H interstitial (H_i) near the interface, o-Hf0.5Zr0.5O2(100) on a-SiO2, 4.0 Å into the orthorhombic Hf0.5Zr0.5O2 from interface 2, bonded to 1 O at charge +1, bonded to 2 Hf + 1 Zr at charge -1 / HSE (remark: one site in one model; this method missed its lab check; includes rebonding) / 1D configuration coordinate offset ΔQ, charge states +1/-1 8.0 amu^½ Å
amorphous In-Ga-Zn oxide (In:Ga:Zn = 1:3:2), defect-free, quenched sample 3 / LAK ΔSCF on r2SCAN geometries (remark: such values missed their lab check; a learned potential made the glass) / change in mean BE(O 1s) − mean BE(In 3d) vs. crystalline In2O3 0.04 eV / change in the mean core-level separation E_b(O 1s) − E_b(Ga 2p) compared with the β-Ga2O3 crystal -0.27 eV / change in mean BE(O 1s) − mean BE(Zn 2p) vs. crystalline ZnO -0.32 eV
bare W(110) surface, reaction HfCpCl3 → Hf(C5H5)Cl2* + Cl* (HfCpCl3 = trichloro(cyclopentadienyl)hafnium) at a full inhibitor layer of acetic acid (bound by AcOH → C2H3O2* + ½ H2; 7.4 per nm²), less one molecule per cell,, lateral cell area 1.48 nm², under 10 Pa of gas / transition-state theory on rev-vdW-DF2//r2SCAN+rVV10 (remark: not checked against measurements; its electronic state is in doubt; the inhibitors move aside, over an unknown barrier; with estimated vibrations) / lg(k/s⁻¹) for the reaction starting from the adsorbed state, 250 °C -12.8
amorphous InGaZnO4 (a-InGaZnO4), O atom (bonded to 2 In, 1 Ga and 1 Zn; 3.12 Å from the defect) at an O vacancy holding one H (charge -1; as H on metal; the missing O was bonded to 2 Ga and 1 Zn; nearest metals Zn at 1.6 Å, Ga at 1.8 Å, Ga at 1.9 Å, Zn at 3.2 Å and In at 3.3 Å) / r²SCAN (remark: not checked against measurements; a learned potential made the glass; it may ionize in a larger cell; metals trap two of the electrons, and in HSE06 such forms are almost never as stable as charge +1; without the cell's charged background, about 0.2 eV higher per unit of positive charge; with the core hole its sign may differ) / initial-state O 1s core-level shift (CLS) from the mean O binding energy in the defect-free film 0.04 eV / O 1s binding energy shift without final-state effects, relative to the same atom in the absence of the defect -0.13 eV
IrSi [Pnma], interstitial Si / r²SCAN (remark: not checked against measurements; the perfect crystal would probably distort at 0 K; the crystal distorts easily, so it may depend on the cell; may not be converged with the cell's size) / effective defect formation energy in the stoichiometric compound at 300 °C 3.01 eV
low quartz (SiO2), Zr-O pair (Zr_Si–O_i), charge +2, spin 1, about C1 symmetry, nucleus: O with 2 Si at 1.62 Å, 2.85 Å from the atom with the most spin / PBEsol on HSE06 geometries / isotropic ¹⁷O hyperfine constant A_iso -2.58 MHz / A_dip(¹⁷O) (A∥ = A_iso + 2A_dip) -1.69 MHz / quadrupolar coupling constant χ of oxygen-17 -5.01 MHz / atomic spin population (Voronoi partitioning) 0.018 electrons
Ag at the Σ13 symmetric tilt grain boundary of bcc Mo with boundary plane (510) and tilt axis [001], replacing Mo at the most compressed boundary site, coverage of one solute atom per 0.76 nm² / r²SCAN (remark: this method missed its lab check) / segregation energy relative to a substitutional site in bulk Mo (negative = favorable segregation) -0.12 eV
bare TiN(100), reaction CHO2* → CHO* + O* at a full inhibitor layer of HCOOH (bound by HCOOH → CHO2* + ½ H2; 5.6 per nm²), 1.78 nm² cell / RPBE//r2SCAN+rVV10 (remark: r2SCAN+rVV10 missed its lab check on layers' densities and losses; the products may lie far above their lowest places) / energy of reaction to the adsorbed products 2.31 eV
Si in place of one Ti atom in the top plane of the Si/Ti-terminated C54-TiSi2(131) surface, c > b > a cell setting / RPBE on rescaled rev-vdW-DF2 geometries (remark: the same calculation in rev-vdW-DF2 missed its lab check on pure metals) / substitution energy E_sub (Si on the Ti site, elemental solid reference states) 1.36 eV / E_seg (vs. equivalent site 4.6 Å deep, negative when this site is preferred) -2.35 eV
Si(100)-(2×1), with one H on each dimer atom, I atom (in HfI3; bonded to Hf; one of 3 alike) of the adsorbed product of the step Si-H* + HfI4 → Si-HfI3* + HI, coverage 0.85 per nm² / r2SCAN ΔSCF on r2SCAN+rVV10 geometries (remark: not checked against measurements; the product may have lower forms) / I 3d5/2 binding energy shift relative to I bonded to Hf in gas-phase HfI4 -1.31 eV / I 3d5/2 XPS shift due to initial-state effects, relative to Hf-bound I in HfI4 vapor -0.02 eV / I 3d5/2 core-level shift minus its initial-state part, relative to I bonded to Hf in gas-phase HfI4 -1.29 eV
reaction AlH(CH3)2* → Al(CH3)2* + H* on Al-terminated θ-CuAl2(001) precovered with 15.7 Al per nm², cell cross-section 1.46 nm^2 / harmonic transition-state theory on RPBE//rev-vdW-DF2 (remark: the surface itself rearranges) / log10 of the forward rate constant in s⁻¹ at 200 °C 11.0 / log10 of the forward rate constant in s⁻¹ at 300 °C 11.4 / log10 of the forward rate constant in s⁻¹ at 400 °C 11.6 / 300 °C reverse rate constant per site at unit coverages, log10(k/s⁻¹) 10.8 / log10 of the reactive sticking coefficient at 300 °C -0.4
Al-doped antipolar orthorhombic Pbca ZrO2 with 6.25% Al on the cation sites and 1.56% charge-compensating O vacancies on the O sites, in-plane cell vectors of the polar phase's (111) plane scaled by +3% biaxial strain, own orientation of lowest energy, one special quasi-random Zr30Al2O63 cell / HSE06 on r2SCAN+rVV10 geometries (remark: not checked against measurements) / relative energy ΔE (vs. monoclinic film) 76.8 meV per formula unit
rhombohedral YOF [R-3m], interstitial Ti (Ti_i), μ_i = μ_i(pure element) for every species / rev-vdW-DF2 with HSE06 band edges (remark: a lower state may be missing; not checked against measurements) / defect formation enthalpy with the Fermi energy at midgap 1.68 eV / preferred defect charge q with the electron chemical potential at mid-gap 2 e
*SiF4 → *SiF3 + *F on NiSi2(111) (Si-terminated) / r2SCAN+rVV10//rev-vdW-DF2 (remark: not checked against measurements) / energy change of the surface reaction, each species adsorbed on its own -0.65 eV
vacancy-compensated B-doped Hf0.5Zr0.5O2 (monoclinic, P21/c) with 6.25% B on cation sites and 1.56% vacancies on O sites, cell and ions relaxed to zero stress, single Hf15Zr15B2O63 SQS cell / r2SCAN+rVV10 / Q_Bader(B), mean 2.42 e / Q_Bader(Hf), mean 2.72 e / Q_Bader(Zr), mean 2.68 e / Q_Bader(O), mean -1.36 e
(0001)-oriented β-Si3N4 with surface concentrations of 6.0 × 10¹⁴ OH/cm² and 6.0 × 10¹⁴ NH/cm², C atom (in C3H9Si; bonded to 3 H and Si; one of 3 alike) of the adsorbed product of the step O-H* + SiMe3(NMe2) → O-SiMe3* + HNMe2, at a coverage of 0.67/nm² / HSE06 ΔSCF on r2SCAN+rVV10 geometries (remark: its lab check passed, but had no case like this; the surface is metastable, as it has a lower form; the product may have lower forms) / E_B(C 1s) (adsorbate-free surface E_vac = 0, calibrated to one experimental line) 289.68 eV
F loss from RuF5⁺ to give RuF4⁺ in the gas phase / ωB97M-V//ωB97X-D3(BJ) (remark: not checked against measurements; a ground state's spin is unsure) / fragmentation energy at 0 K 1.72 eV
gaseous VH4, name: vanadium tetrahydride / r2SCAN-D4//ωB97X-D3(BJ) (remark: not checked against measurements) / ionization energy without geometry relaxation 9.34 eV / adiabatic IE with rearrangement upon ionization 6.89 eV / vertical first electron affinity 2.08 eV / EA_ad 2.38 eV / vertical photodetachment energy of the anion 2.56 eV
Cl substituting for Si at the coincidence interface of Si-terminated NiSi2(111) with Ti-terminated TiN(111), 1 solute per 0.88 nm², 7:12 surface unit cell match, twist angle 10.9°, TiN strain -2.8% and -2.8% / RPBE (remark: the same calculation in r2SCAN missed its lab check; an idealized interface, with no sites tried inside the TiN; the conductor would break within itself first) / Rice-Wang strengthening energy per solute atom (positive = strengthening, negative = embrittling), solute remaining on the NiSi2 surface -1.52 eV
otherwise hydrogen-terminated Ge(001) 2x1 surface, reaction Si2H6(g) → Si2H5* + H* (dissociative adsorption; Si2H5 goes to the Ge atom and H to the Sn atom) at the two atoms of one dimer (bare Ge and bare Sn), periodic surface cell, 2.56 nm² / transition-state theory on HSE06-D3(BJ)//r2SCAN+rVV10 (remark: r2SCAN+rVV10 missed its lab check on barriers; a lower path may exist) / log10 r (r in s⁻¹ per free site), from the gas phase at 1 Torr and 300 °C -0.4 / log10 r (r in s⁻¹ per free site), from the gas phase at 1 Torr and 400 °C -0.1 / log10 r (r in s⁻¹ per free site), from the gas phase at 1 Torr and 500 °C 0.3 / log10 k_ads→TS (k in s⁻¹) at 300 °C 5.2 / log10 k_ads→TS (k in s⁻¹) at 400 °C 6.2 / log10 k_ads→TS (k in s⁻¹) at 500 °C 7.1
atomic O on the Ru(0001) surface, 1.7 O atoms/nm², most stable site / rev-vdW-DF2 / lowest of the three vibrational frequencies of O (host atoms fixed) 380 cm⁻¹ / O vibrational frequency (second highest of three modes, frozen lattice) 385 cm⁻¹ / largest of the three oxygen vibration frequencies in the rigid-lattice approximation 474 cm⁻¹
cubic BAs [F-43m], Ni dopant on a B site (Ni_B) / DD-RSH-CAM (remark: this method missed its lab check on levels) / zero-phonon energy for electron capture at a centre of charge 0 1.29 eV / reorganisation energy λ for electron capture by a centre of charge 0 0.13 eV / mean phonon energy of the q → q − 1 electron-capture transition with q = 0 68 meV / Huang–Rhys factor (lower bound) for electron capture in the 0 charge state 1.9 / classical activation energy for non-radiative electron capture by a centre of charge 0 2.57 eV / PL band maximum ħω_max for radiative capture of a CBM electron in charge state 0 1.16 eV
β-ZrF4(100), ligand transfer F* + AlCl(CH3)2 → Cl* + AlF(CH3)2, which hands Cl to a top Zr atom (originally bonded to 6 F; already with 1 Cl in place of as many F), 1.54 nm² cell / transition-state theory on ωB97M-V//r2SCAN+rVV10 (remark: r2SCAN+rVV10 missed its lab check on barriers; a higher saddle may lie on the way; a lower path may exist; the products lie above the transition state) / log10 k_ads→TS (s⁻¹) at 150 °C, adsorbed state as reactant 5.3 / log10 k_ads→TS (s⁻¹) at 250 °C, adsorbed state as reactant 6.6 / log10 k_ads→TS (s⁻¹) at 350 °C, adsorbed state as reactant 7.5
Pt(MeCp)Me3 adsorbed on chlorinated monoclinic HfO2(-111), with 2.3 terminal Cl and 6.9 bridging Cl per nm², undissociated, 0.76 molecules/nm² / r2SCAN+rVV10 / deformation energy of the surface 0.01 eV / adsorbate deformation energy 0.03 eV / interaction term of the adsorption energy, with adsorbate and surface in their deformed geometries -0.64 eV / dispersion component of the adsorption energy from the nonlocal correlation functional -0.48 eV